DFT results

According to DFT-r2SCAN, NbCoPt2 [Pmmn] has a plasma frequency of 3.07 eV, a rms Fermi velocity of 3.50 ×10⁵ m/s, a resistivity times mean free path of 19.6 ×10⁻¹⁶ Ω m², a lowest plasma frequency of 2.60 eV, a highest plasma frequency of 3.30 eV and a resistivity times mean free path along best axis of 17.6 ×10⁻¹⁶ Ω m².
At the DFT-r2SCAN level, Ca3Cu4Sn4 [#71] shows a plasma frequency of 3.80 eV, a rms Fermi velocity of 5.00 ×10⁵ m/s, a resistivity times mean free path of 18.4 ×10⁻¹⁶ Ω m², a lowest plasma frequency of 3.49 eV, a highest plasma frequency of 4.17 eV and a resistivity times mean free path along best axis of 15.4 ×10⁻¹⁶ Ω m².